| Crystal | Theory | Remark | Reaction threshold energy from thermochemistry at 0 K [eV] |
|---|---|---|---|
| the gas-phase dissociative ionization e⁻ + LaCl2(NiPr2) → LaCl(NiPr2)⁺ + Cl + 2 e⁻ | ωB97M-V//ωB97X-D3(BJ) | not checked against measurements | 10.26 |